First-principles data

## monoclinic InVSe4 (P2_1/c), FM spin arrangement
LDA results
remark: doubtful: it includes the strain energy of another functional's geometry
formation energy: -0.44 eV per atom

## FePtPd6 (P4/mmm)
SevenNet-l3i5 (machine-learned potential) results
formation energy: -0.01 eV per atom

## orthorhombic ZnSiO3 (Pnma)
PBEsol results
formation energy: -2.18 eV per atom
expt.: ZnSiO3 (phase not stated): formation enthalpy = -1260 kJ/mol (298 K)

## orthorhombic CuRhAl (Pmmm)
PET-OMat-S (machine-learned potential) results
formation energy: -0.31 eV per atom